Formula  Case  Functional  Remark  Result
m-phase HfO2(010) film between TiN(001) contacts with 7.5 added oxygen atoms per square nanometer  Hf atom (bonded to 6 O at 1.99 to 2.17 Å; 2.0 Å from the defect's centre; 3.1 Å into the monoclinic HfO2(010) from the electrode's outer plane) at an O vacancy (4.1 Å into the monoclinic HfO2(010) from the electrode's outer plane) in a stack  r²SCAN ΔSCF  atoms' shifts narrowly missed their lab check; one small model of the interface; includes a wider rearrangement of the stack; atoms move off their sites; the defect has rebonded away from its first site; a lower structure may be missing; the shift's zero is unsure by a few tenths of an eV; the frozen core made Hf's shifts 21% too large in test molecules  core-level Hf 4f binding-energy shift (relative to the mean line 3 to 5.5 Å from the metal in the monoclinic HfO2(010) without the defect) 0.11 eV
shorted FeCAP made of (111)-oriented Pca21 Hf0.5Zr0.5O2 and Ru(0001) electrodes  6 cation planes thick, ordered alloy, hcp Ru strained to fit the film, abrupt single-domain model, polarization counted from cubic fluorite, with Sc in place of all the outermost cations and 1/2 O removed for each outermost cation at its top interface, polarized toward the top interface  r²SCAN+rVV10  not checked against measurements  out-of-plane electric field in the film (negative if it opposes the polarization) 2.2 MV/cm
rhombohedral MoS2  Ag on the Mo site  r²SCAN+rVV10 with HSE06 band edges  -  zero phonon line (electron capture at charge 0) 0.85 eV; relaxation energy (electron capture at charge 0) 0.04 eV; emission width at 300 K (electron capture at charge 0) 0.11 eV
a single Mn adatom at an A step (with a square microfacet) of Re(0001)  -  transition-state theory on RPBE with r²SCAN+rVV10's prefactor  the same calculation in r2SCAN+rVV10 missed its lab check on barriers; functionals disagree on its spin  rate per path of hopping along the step's foot (25 °C) 66000 s⁻¹; rate per path of hopping along the step's foot (100 °C) 2.4e+06 s⁻¹; rate per path of hopping along the step's foot (250 °C) 1.4e+08 s⁻¹; rate per path of hopping along the step's foot (400 °C) 1.3e+09 s⁻¹